Calculated properties

formula	symmetry	system	functional	remark	result
double perovskite Ba<sub>2</sub>InTaO<sub>6</sub>	-	Vac<sub>O</sub> center	r²SCAN with HSE06 band edges	further charges may be stable	emission FWHM at 300 K for hole capture in charge state +1 0.64 eV
ferroelectric LiTaO<sub>3</sub>	No. 161	Ti<sub>Li</sub> center	HSE06	-	emission FWHM at 300 K for hole capture in charge state +2 0.74 eV
chalcopyrite ZnSiAs2	I-42d	(101) surface, ending in half a plane of As over Zn, from the bulk band edges	HSE06	-	E<sub>vac</sub> − E<sub>VBM</sub> 5.01 eV
orthorhombic YF<sub>3</sub>	No. 62	Y<sub>i</sub> center	r²SCAN with HSE06 band edges	-	E<sub>ZPL</sub> (hole capture, initial charge +2) 6.78 eV; Franck-Condon shift d<sub>FC</sub> for capture of a hole by a center of charge +2 1.72 eV; average phonon energy for hole capture in charge state +2 43 meV; lower bound on the Huang–Rhys factor S for hole capture in charge state +2 40.4; ΔE<sub>b</sub> (classical, nonradiative hole capture, q = +2) 3.73 eV; photoluminescence peak energy for radiative recombination of a valence-band hole with the defect in charge state +2 5.06 eV